When an O atom (neighbours Ga at 1.84 Å (which has 4 O), Zn at 1.92 Å (4 O), In at 2.17 Å (6 O), In at 2.59 Å (5 O); 2.63 Å from the defect) at an O vacancy (charge 0; the missing O was bonded to 2 In and 1 Ga; nearest metals In at 1.6 Å, In at 1.8 Å, In at 2.7 Å, Ga at 2.8 Å and Ga at 3.4 Å) in amorphous In-Ga-Zn-O (In:Ga:Zn = 2:1:1) is calculated with HSE06 ΔSCF on r²SCAN geometries (remark: not checked against measurements; a learned potential made the glass), the core-level O 1s binding-energy shift (relative to its element's mean in the defect-free film) is 0.46 eV.

We ran DD-RSH-CAM on the K_i defect in corundum (aluminum(III) oxide) (remark: a lower state may be missing; the carriers may be the host's own; this method missed its lab check on levels) and found that its emission width at 300 K (hole capture at charge 0) is 0.89 eV.

We ran ωB97M-V//ωB97X-D3(BJ) on the gas-phase dissociation BHCl → BH + Cl (remark: not checked against measurements) and found that its bond dissociation energy at 0 K is 4.40 eV.

We ran r2SCAN on a Zn atom (bonded to 4 O; 2.33 Å from the defect) at interstitial H (charge -1; as a hydroxyl; nearest metals Zn at 2.2 Å, Zn at 2.3 Å, In at 2.5 Å, Zn at 2.7 Å and Zn at 2.9 Å) in amorphous In-Ga-Zn-O (In:Ga:Zn = 1:1:4) (remark: such values missed their lab check; a learned potential made the glass; metals trap two of the electrons, and in HSE06 such forms are almost never as stable as charge +1; includes a lasting rearrangement of the glass) and found that its quadrupole coupling C_Q of ⁶⁷Zn is 25.1 MHz and its field-gradient asymmetry η is 0.53.

We ran r²SCAN on r²SCAN+rVV10 geometries on a surface N atom (bonded to 2 H and Si, and to Hf of the adsorbate; donating an H bond to N; level with the adsorbate-free surface's top heavy atom) beside the adsorbed product of the step N-H* + HfCl4 → N-HfCl3* + HCl on amorphous Si3N4 with areal densities of 4.3 × 10¹⁴ NH2/cm² and 4.3 × 10¹⁴ NH/cm² (surface coverage 0.86 nm⁻²) (remark: one small patch, and a learned potential made the glass; the surface is metastable, as it has a lower form; the product may have lower forms) and found that its Bader charge of N (ground state) is -1.67 e and its Bader charge of N (with the core hole, counting its charge) is -1.45 e.

When the F_i defect in AlIr (Pm-3m, No. 221) is calculated with r2SCAN, the relaxation volume (216-site supercell) is 15.1 Å³, the distance from the defect atom to the nearest Al atom is 1.78 Å and the Bader charge of the F defect atom is -0.99 e.

We ran transition-state theory on ωB97M-V//r²SCAN+rVV10 on acetylacetone (enol) adsorbed on amorphous Ta2O5 with 4.7 OH/nm² (surface cell area 1.27 nm²) (remark: not checked against measurements; one patch of a glass that a learned potential made; the slab has a lower form) and found that its Arrhenius activation energy of molecular desorption (250 °C) is 1.34 eV, its log10 of the rate constant of molecular desorption in s⁻¹ (150 °C) is 3.0, its log10 of the rate constant of molecular desorption in s⁻¹ (250 °C) is 6.1, its log10 of the rate constant of molecular desorption in s⁻¹ (350 °C) is 8.2 and its log10 of the rate constant of molecular desorption in s⁻¹ (450 °C) is 9.6.

We ran PBEsol on HSE06 geometries on the V_O defect in rutile (titanium(IV) oxide) (charge 0, spin 1, about C1 symmetry, nucleus: O with 3 Ti at 1.88 to 2.03 Å, 2.03 Å from the atom with the most spin) (remark: the sign means little, as η is near 1) and found that its quadrupole coupling eQVzz/h of ¹⁷O is -1.15 MHz.